Computed values

Formula; Case; Functional; Result
the gas-phase protolysis TaH3Cp2 + PH3 → TaH2(PH2)Cp2 + H2; -; ωB97X-D3(BJ); "Δ‡S at 298 K and 1 bar (singlet PES, referenced to separated reactants) -140.6 J/(mol K); zero-point energy of the singlet transition state relative to the separated reactants 3.2 kJ mol⁻¹"
the gas-phase abstraction Ta(CH3)3Cl2 + CF3 → Ta(CH2)(CH3)2Cl2 + CHF3; -; ωB97X-D3(BJ); "activation entropy at 298 K and 1 bar relative to the separated reactants on the doublet surface -148.9 J/(mol K); change in zero-point energy on going from the free reactants to the doublet transition state -9.9 kJ mol⁻¹"
the gas-phase silylation Co(Me-amd)2 + Si2H6 → Co(Me-amd)(SiH3) + SiH3N(C(CH3)(NCH3))(CH3); Me-amd: N,N'-dimethylacetamidinate; ωB97X-D3(BJ); "ΔS‡_quartet at 298 K and 1 bar versus separated reactants -187.4 J/(mol K); ΔZPE‡, quartet, vs. separated reactants 9.0 kJ mol⁻¹"
the gas-phase protolysis IrCl3 + HN(CH3)2 → Ir(N(CH3)2)Cl2 + HCl; -; ωB97X-D3(BJ); "Δ‡S at 298 K and 1 bar (singlet PES, referenced to separated reactants) -190.8 J/(mol K); zero-point energy of the singlet transition state relative to the separated reactants -5.1 kJ mol⁻¹"
the gas-phase reaction Mo(MeCp)(CO)(NO) + C6H5OH → MoH(OC6H5)(MeCp)(CO)(NO); "second reactant: a molecular model of a phenolic hydroxyl; surface modeled: an oxidised carbon mask, or a resist"; ωB97X-D3(BJ); "Δ‡S at 298 K and 1 bar (singlet PES, referenced to separated reactants) -189.6 J/(mol K); zero-point energy of the singlet transition state relative to the separated reactants -9.4 kJ mol⁻¹"
the gas-phase protolysis MoCl2F3 + HF → MoClF4 + HCl; -; ωB97X-D3(BJ); "activation entropy at 298 K and 1 bar relative to the separated reactants on the doublet surface -151.9 J/(mol K); change in zero-point energy on going from the free reactants to the doublet transition state -3.3 kJ mol⁻¹"
gas-phase abstraction SiH(N(CH3)2)3 + CH3 → SiH(N(CH2)(CH3))(N(CH3)2)2 + CH4; -; ωB97X-D3(BJ); "activation entropy at 298 K and 1 bar relative to the separated reactants on the doublet surface -137.9 J/(mol K); change in zero-point energy on going from the free reactants to the doublet transition state -0.4 kJ mol⁻¹"
gas-phase ligand exchange NbH3Cp2 + SiH2Cl2 → NbH2Cp2Cl + SiH3Cl; -; ωB97X-D3(BJ); "Δ‡S at 298 K and 1 bar (singlet PES, referenced to separated reactants) -168.0 J/(mol K); zero-point energy of the singlet transition state relative to the separated reactants 9.0 kJ mol⁻¹"